Calculated properties

| Formula | Symmetry | System | Method | Result |
|---|---|---|---|---|
| Ta₄InGeN₂ | P-6m2 | using the V₄InGeN₂ cell parameters | GGA-PBEsol | electronic density of states near the Fermi level (within about 0.2 eV) 0.378 states/eV per atom |
| IrCoNi₂Si₂ | P4mm | - | PBEsol+DMFT | calculated band-gap energy 0.00 eV |